Formula  Space group  Theory  Result
defect zinc-blende Si3P4  -  the study of doping limits (r2SCAN, against HSE06's band edges)  Fermi-level limit for hole doping, measured upward from the top of the valence band 0.10 eV; n-type pinning energy below the CBM -1.61 eV
wurtzite BP  P63mc  the study of doping limits (r2SCAN, against HSE06's band edges)  Fermi-level limit for hole doping, measured upward from the top of the valence band -1.19 eV; n-type pinning energy below the CBM -0.83 eV
Rb13NaMgGe16  P21/c  the study of doping limits (r2SCAN, against HSE06's band edges)  Fermi-level limit for hole doping, measured upward from the top of the valence band 1.07 eV; n-type pinning energy below the CBM 0.35 eV; lower of the n-type and p-type doping limits 0.35 eV
Rb2CaSe2  Ibam  the study of doping limits (r2SCAN+rVV10, against HSE06's band edges)  Fermi-level limit for hole doping, measured upward from the top of the valence band 0.25 eV; n-type pinning energy below the CBM -0.32 eV; higher of the two doping limits, each measured into the gap from its band edge 0.25 eV
Ag2CuPS4  I-42m  the study of doping limits (r2SCAN, against HSE06's band edges)  Fermi-level limit for hole doping, measured upward from the top of the valence band -0.73 eV; n-type pinning energy below the CBM 1.04 eV
Cs2LaSmS4  Pmma  the study of doping limits (r2SCAN, against HSE06's band edges)  Fermi-level limit for hole doping, measured upward from the top of the valence band 0.28 eV; n-type pinning energy below the CBM -0.78 eV
ordered In0.8Al0.2As  C2  the study of doping limits (r2SCAN, against HSE06's band edges)  Fermi-level limit for hole doping, measured upward from the top of the valence band -0.44 eV; n-type pinning energy below the CBM -1.00 eV
Mg7HgCd16Zn8O32  C2/m  the study of doping limits (r2SCAN, against HSE06's band edges)  Fermi-level limit for hole doping, measured upward from the top of the valence band 0.51 eV; n-type pinning energy below the CBM -0.10 eV
NaNbTe2  P63/mmc  the study of doping limits (r2SCAN+rVV10, against HSE06's band edges)  Fermi-level limit for hole doping, measured upward from the top of the valence band -1.00 eV; n-type pinning energy below the CBM 0.96 eV
Cd2TeS  P3m1  the study of doping limits (r2SCAN, against HSE06's band edges)  Fermi-level limit for hole doping, measured upward from the top of the valence band -0.57 eV; n-type pinning energy below the CBM -0.88 eV
lithium antimonate  R-3  the study of doping limits (r2SCAN, against HSE06's band edges)  Fermi-level limit for hole doping, measured upward from the top of the valence band 2.18 eV; n-type pinning energy below the CBM 0.00 eV
rhombohedral K2Sn2O3  -  the study of doping limits (r2SCAN+rVV10, against HSE06's band edges)  Fermi-level limit for hole doping, measured upward from the top of the valence band -0.74 eV; n-type pinning energy below the CBM -0.02 eV
aluminum nitride  -  the study of doping limits (r2SCAN, against HSE06's band edges)  Fermi-level limit for hole doping, measured upward from the top of the valence band 0.23 eV; n-type pinning energy below the CBM -0.21 eV
ordered Mg0.5Cd0.5S  R-3m  the study of doping limits (r2SCAN, against HSE06's band edges)  Fermi-level limit for hole doping, measured upward from the top of the valence band 0.23 eV; n-type pinning energy below the CBM 0.06 eV
KNaSnS3  Pnma  the study of doping limits (r2SCAN, against HSE06's band edges)  Fermi-level limit for hole doping, measured upward from the top of the valence band 0.95 eV; n-type pinning energy below the CBM -0.37 eV; higher of the two doping limits, each measured into the gap from its band edge 0.95 eV
LiMg14GaS16  I4/mmm  the study of doping limits (r2SCAN, against HSE06's band edges)  Fermi-level limit for hole doping, measured upward from the top of the valence band 0.99 eV; n-type pinning energy below the CBM 1.27 eV; lower of the n-type and p-type doping limits 0.99 eV
ordered InTe0.25Se0.75  P3m1  the study of doping limits (r2SCAN+rVV10, against HSE06's band edges)  Fermi-level limit for hole doping, measured upward from the top of the valence band -0.56 eV
Sr2CuSF3  P4/nmm  the study of doping limits (r2SCAN, against HSE06's band edges)  Fermi-level limit for hole doping, measured upward from the top of the valence band -0.55 eV; n-type pinning energy below the CBM 2.01 eV
CuZr2N3  R-3m  the study of doping limits (r2SCAN, against HSE06's band edges)  Fermi-level limit for hole doping, measured upward from the top of the valence band 0.95 eV; n-type pinning energy below the CBM 0.09 eV
ordered InSb0.25As0.5P0.25  P-42m  the study of doping limits (r2SCAN, against HSE06's band edges)  Fermi-level limit for hole doping, measured upward from the top of the valence band -0.50 eV; n-type pinning energy below the CBM -1.24 eV
tantalum pentoxide  I4/mmm  the study of doping limits (r2SCAN, against HSE06's band edges)  Fermi-level limit for hole doping, measured upward from the top of the valence band 1.25 eV
Y(SeH)Se  Pmn21  the study of doping limits (r2SCAN, against HSE06's band edges)  Fermi-level limit for hole doping, measured upward from the top of the valence band 0.60 eV; n-type pinning energy below the CBM 1.45 eV; lower of the n-type and p-type doping limits 0.60 eV
Ba2TiO4  Fmm2  the study of doping limits (r2SCAN, against HSE06's band edges)  Fermi-level limit for hole doping, measured upward from the top of the valence band 0.84 eV; n-type pinning energy below the CBM -1.09 eV
Cs2SmYS4  Pmma  the study of doping limits (r2SCAN, against HSE06's band edges)  Fermi-level limit for hole doping, measured upward from the top of the valence band -0.01 eV; n-type pinning energy below the CBM -0.77 eV